LC-ωPBE gives Sn₆STe₅ (space group P3̄m1) (under an applied pressure of 2 GPa) a calculated band gap Eg of 3.3 eV. DFT (r2SCAN) gives ordered Cd₀.₅Hg₀.₅S (space group Pmn2₁) (lattice parameters set to CdHgSe₂ values) a calculated minimum direct energy gap of 0.353 eV. PET-OMat-S (machine-learned potential) gives Ga5Al3As8 (space group P3m1) a mean atomic volume of 24 Å³/atom. hybrid DFT (HSE06) predicts that CsIrTe2 (space group P63/mmc) (remark: doubtful: it includes the strain energy of another functional's geometry) has an enthalpy of formation of -0.7 eV atom⁻¹. DFT-PBEsol gives Cu₂SiO₃ (space group Cmc2₁) an enthalpy of formation of -1.5 eV atom⁻¹. hybrid DFT (HSE06) gives Na₂CdZn₃AlGaO₈ (space group P1) a calculated band gap Eg of 3.5 eV. PET-OMat-S+D3(BJ) (machine-learned potential) predicts that ordered Al₀.₅In₀.₅Se₂ (space group C2/m) has an enthalpy of formation of -0.5 eV atom⁻¹. DFT-PBEsol gives Sc2GeTe (space group P63/mmc) (+2.4% uniaxial strain along [11-20]) (remark: without LO-TO splitting) a highest optical phonon frequency at Γ of 262 cm-1.